Computed values

formula & space group & method & result \\
\hline
B2 La1 Ni2 & C2/c & DFT (r2SCAN) & mean Bader charge on lanthanum atoms 1.52 e; mean Bader charge on nickel atoms -0.23 e; mean Bader charge on boron atoms -0.53 e \\
Au1 N1 Pd1 Sr2 & P4/mmm & DFT (r2SCAN) & bulk modulus 67 GPa \\
ScZr2Au & P4mm & DFT (r2SCAN) & mean Bader atomic volume of scandium 13.1 Å³; mean Bader atomic volume of zirconium 23.2 Å³; mean Bader atomic volume of gold 27.1 Å³ \\
Ge2 Si2 Ti5 & Cmce & DFT (r2SCAN) & fractional change in magnetic moment per fractional change in volume 5.19; bulk modulus −V(∂P/∂V) 137 GPa \\
Br8 Mg1 Pb3 & R$\bar{3}$m & r²SCAN+rVV10 & n-type DOS effective mass 1.6 m0; conduction band effective density of states N$_c$ at room temperature 5.3e+19 cm⁻³; energy offset of the second conduction band from the first 0.29 eV; effective mass (holes) 2.1 m0; hole DOS effective mass 5.3 m0; valence-band effective DOS at room temperature 3.1e+20 cm⁻³ \\
Pt1 Sb2 Sr6 & P$\bar{6}$2m & r²SCAN+rVV10 & Fermi-level DOS projected onto Sr 4d orbitals (per eV per Sr atom) 0.33; Fermi-level DOS projected onto Pt 5d orbitals (per eV per Pt atom) 0.051; Fermi-level DOS projected onto Sb 5s orbitals (per eV per Sb atom) 0.008; Fermi-level DOS projected onto Sb 5p orbitals (per eV per Sb atom) 0.10 \\
Y4N2Te2Se & C2/m & r²SCAN shifted to the HSE06 gap & refractive index along the b axis at 589 nm 2.43; refractive index (589 nm, 32° from c) 2.94; refractive index at 589 nm for light polarized at 16° to a 3.15 \\
Sc5HfIn3 & P63/mcm & DFT (r2SCAN) & magnetization M 0.17 Bohr magnetons per atom \\
I1 Mn1 Sb1 Te2 & C2/m & r²SCAN+rVV10 & NN Mn–Te separation 2.81 Å; NN Sb–Te separation 2.83 Å; NN Mn–I separation 2.89 Å \\
CsKI2 & R-3m & r²SCAN+rVV10 & volume 49.3 Å^3/atom \\
Fe1 Hf1 Si1 & Pnma & r²SCAN + SOC & magnetic anisotropy energy density 1.07 MJ/m³; magnetocrystalline anisotropy (MCA) 0.30 meV per magnetic atom; magnetocrystalline anisotropy field μ₀H_A 5.1 T; magnetic hardness parameter 2.22; upper bound on (BH)_max 54 kJ/m³; magnetic polarization J (spin only) 0.52 T \\
Ga2 Ir1 Pt1 Sr1 & P4/nmm & DFT (r2SCAN) & bulk modulus 113 GPa \\
Rb2HgPdCl6 & I4/mmm & r²SCAN+rVV10 & calculated VBM–CBM gap 0.89 eV \\
Ba1 Br2 O6 & Fdd2 & r²SCAN + SOC & spin splitting ΔE$_{VB}$ 3 meV; spin splitting of the conduction band 31 meV \\
PtAu2In2Bi2 & C2/m & r²SCAN+rVV10 & modulus of rigidity (G) 24.6 GPa; Young's modulus E 67.5 GPa; Poisson's ratio 0.37; mass per unit volume 12.2 g/cm3; bulk modulus −V(∂P/∂V) 87.0 GPa; Ranganathan–Ostoja-Starzewski anisotropy index 2.0 \\
Rb3GePSe7 & P-1 & r²SCAN+rVV10 & bulk modulus 16 GPa \\